r2SCAN ΔSCF on r2SCAN+rVV10 geometries run on bare (111)-oriented copper surface, C atom (in C2H6ClSi; bonded to 3 H and Si; one of 2 alike) of reacted SiMe2Cl2 (split into C2H6ClSi (on Cu) and Cl (on Cu)), at a coverage of 1.14/nm² (remark: not checked against measurements; other products may be lower) finished: core-level C 1s binding-energy shift (relative to C bonded to 3 H and Si in gaseous SiMe2Cl2, after adding the adsorbate-free surface's work function) = -1.99 eV, initial-state part of the C 1s shift (relative to C bonded to 3 H and Si in gaseous SiMe2Cl2, after adding the adsorbate-free surface's work function) = 0.26 eV, final-state (screening) part of the C 1s shift (relative to C bonded to 3 H and Si in gaseous SiMe2Cl2, after adding the adsorbate-free surface's work function) = -2.25 eV
DFT (r2SCAN) run on bcc molybdenum (110) junction containing 3.6 nitrogen atoms per square nanometre at the interface, stacking from bottom to top, close-packed rows parallel (remark: this method missed its lab check; an idealized interface) finished: W_sep at the weakest cut = 4.88 J/m²
r2SCAN-D4/SMD//B3LYP-D4 with no outer waters run on the aqueous conversion of [WO2(H3SiO4)(OH)(H2O)2] (distorted octahedral, singlet, ligand bound by 1 O, protonated at O ×3) to [WO2(H3SiO4)(OH)(H2O)] (trigonal bipyramidal, singlet, ligand bound by 1 O, protonated at O ×3), balanced by liquid water; ligand, in any protonation state: silicate (remark: not checked against measurements) finished: change in standard Gibbs free energy at 25 °C = 15.3 kJ mol⁻¹
ωB97X-D3(BJ) run on gaseous Li(allyl)⁻, doublet, anion of: (allyl)lithium (remark: more diffuse functions might bind the anion more) finished: zero-point vibrational energy = 1.861 eV
DD-r2SCAN run on α-calcium fluoride, pair made of a F vacancy and a Ca vacancy, minimum-energy configuration at every charge state (remark: the supercell may bias an open shell's anisotropy; not checked against measurements) finished: min. slope of formation energy vs. (001) biaxial tensile strain across orientational variants of the defect, charge 0 = -64 meV/%, (dE_f/dε_∥)_max over orientations, (001) biaxial strain, tension positive, q = 0 = -42 meV/%, lowest slope of formation energy vs. tensile strain among defect orientations, uniaxial stress along [110], charge 0 = -40 meV/%, strain derivative of the defect formation energy for uniaxial stress along [110] (tensile strain positive), charge state 0, maximum over defect orientations = 9 meV/%
RPBE//rev-vdW-DF2 run on splitting of surface-bound SiCl2OC(CH3)(CHC(CH3)(O)) into surface-bound acac and SiCl2 fragments on the CoSi2(111) slab terminated by silicon, acac: acetylacetonate finished: activation energy from the adsorbed reactant = 0.23 eV
transition-state theory on r2SCAN+rVV10 run on amorphous SiO2 with 4.1 OH per nm², reaction O-[C3H9Si]* + MoO2Cl2 → O-MoO2Cl* + [C3H9Si]Cl at a full inhibitor layer of hexamethyldisilazane (bound by SiMe3(NHSiMe3) + H* → SiC3H9* + SiC3H11N; 2.8 per nm²), less one molecule per cell,, 1.45 nm² cell, gas at 10 Pa (remark: not checked against measurements; one patch of a glass that a learned potential made; the slab has a lower form; with estimated vibrations) finished: log10 of the pre-exponential factor for the reaction from the adsorbed state in s⁻¹ at 400 °C = 12.3, log10 of the surface reaction rate constant relative to the adsorbed state, k in s⁻¹, T = 400 °C = 2.1
transition-state theory on r2SCAN+rVV10 run on H-terminated Si(111) (one H per surface Si atom), etch step (*Si)GeF3 + HCl(g) → *SiH + GeClF3(g) (HCl breaking the last Ge-Si back bond), 1.15 nm² supercell (remark: this method missed its lab check on barriers; a lower path may exist) finished: log10 reaction rate (s⁻¹ per free site, from gas, 1 Torr, 25 °C) = -24.7, log10 reaction rate (s⁻¹ per free site, from gas, 1 Torr, 250 °C) = -13.0, log10 reaction rate (s⁻¹ per free site, from gas, 1 Torr, 600 °C) = -6.6, log10 k (k in s⁻¹, reaction from the adsorbed state, 25 °C) = -19.3, log10 k (k in s⁻¹, reaction from the adsorbed state, 250 °C) = -6.1
rev-vdW-DF2//r2SCAN+rVV10 run on pristine TiN(100), reaction Mo(PhEt)2 → Mo(PhEt)* + PhEt* (Mo(PhEt)2 = bis(ethylbenzene)molybdenum) at a full inhibitor layer of bis(dimethylamino)dimethylsilane (bound by SiMe2(NMe2)2 → SiC4H12N* + C2H6N*; 1.1 per nm²), less one molecule per cell,, 1.78 nm² surface unit cell (remark: not checked against measurements; a structure isn't fully relaxed) finished: reaction energy with the products still adsorbed, referenced to the separated reactants = -1.89 eV
r2SCAN-D4//PBE0-D3(BJ) run on the gas-phase reaction [CH3][N]1[SiH]2[N]([CH3])[C]12[CH3] → [CH3][N]1[Si]2[N]([CH3])[C]12[CH3] + H (remark: not checked against measurements) finished: enthalpy of reaction at 298 K = 288.8 kJ mol⁻¹
hybrid DFT (HSE06) run on magnesia (MgO), interstitial As (As_i) diffusion, path: the lowest for long-range travel, charge +3 (remark: not checked against measurements) finished: diffusion barrier = 1.93 eV, migration volume ΔVm = ∂Em/∂P = 4.1 Å3, lowest slope of migration energy vs. tensile biaxial strain in the (001) plane among hop orientations = -252 meV/%, maximum ∂Em/∂ε_biax over orientations, (001) plane, tensile strain positive = 38 meV/%, minimum strain derivative of the migration barrier over orientations, uniaxial stress along [110] (tensile strain positive) = -153 meV/%, upper limit over orientations of the slope of hopping barrier versus tensile strain, uniaxial loading along [110] = 18 meV/%
transition-state theory on r2SCAN+rVV10 (no better than guessing on published processes) run on amorphous Si3N4 with 4.3 NH2 and 4.3 NH per 100 Å² versus amorphous SiO2 with 4.1 OH per 100 Å², initial uptake of bis(2,4-dimethylpentadienyl)ruthenium with no inhibitor, 10 Pa precursor partial pressure (remark: this method missed its lab check on sticking probabilities; first steps on ideal surfaces, not a film's selectivity; one patch of a glass that a learned potential made; the slab has a lower form; this approach missed its lab check on selectivity; uptake on SiO2 is rough) finished: difference in log10 uptake rate between Si3N4 and SiO2 (150 °C, first minus second) = -3.8, difference in log10 uptake rate between Si3N4 and SiO2 (250 °C, first minus second) = -2.6, difference in log10 uptake rate between Si3N4 and SiO2 (350 °C, first minus second) = -1.5
PBEsol on r2SCAN geometries run on Ru_i in amorphous Al3O3N, q = +1, mean over supercells (remark: not checked against measurements; a learned potential made the glass) finished: effective migration barrier over 10 Å, measured from the lowest site = 2.60 eV
hybrid DFT (HSE06) run on Si dangling bond (backed by two Si and one O) with added F near the interface of HfO2/SiO2 on Si(001), 0.5 Å from the bottom SiO2/Si(001) interface (interface 4), on the Si side (remark: one site in one model; the site was built around H, so may be tight; a lower structure may be missing; not checked against measurements) finished: dissociation energy for release of a free F atom, defect charge q = 0 in both initial and final states = 6.23 eV, dissociation energy to release a free F atom with the Fermi level at the VBM of Si (positive if bound) = 5.98 eV, binding energy relative to an isolated F atom with the Fermi level at Si midgap (positive = bound) = 6.23 eV, BE relative to gas-phase atomic F (EC − EF = 0 in Si, positive = favorable binding) = 6.19 eV
DFT (r2SCAN) run on a-InGaZnO4 (cooling rate 3 K/ps), In atom (bonded to 5 O; to 6 O without the defect; 3.52 Å from the defect) at an O vacancy holding one H (charge -1; as H on metal; the missing O was bonded to 2 In and 1 Ga; nearest metals Ga at 1.7 Å, In at 1.8 Å, In at 2.2 Å, Ga at 3.3 Å and Zn at 3.5 Å) (remark: such values missed their lab check, which had only other elements; a learned potential made the glass; it may ionize in a larger cell; metals trap two of the electrons, and in HSE06 such forms are almost never as stable as charge +1) finished: ¹¹⁵In quadrupolar coupling constant C_Q = 200 MHz, electric field gradient asymmetry parameter = 0.85
r2SCAN ΔSCF run on amorphous ternary oxide containing indium and gallium in a mole ratio of 2 to 1, In atom (with a share of the trapped electrons; neighbours O at 2.10, 2.18 and 2.40 Å; H at 2.11 Å; nearest metal In at 2.82 Å; 1.4 Å from the defect) at an O vacancy holding one H (charge -1; as H on metal; the missing O was bonded to 2 In and 1 Ga; nearest metals In at 1.4 Å, In at 1.9 Å, Ga at 2.2 Å, In at 3.4 Å and In at 3.4 Å) (remark: not checked against measurements; a learned potential made the glass; metals trap two of the electrons, and in HSE06 such forms are almost never as stable as charge +1; without the cell's charged background, about 0.2 eV higher per unit of positive charge) finished: In 3d BE shift vs. mean In BE of the defect-free film = -0.17 eV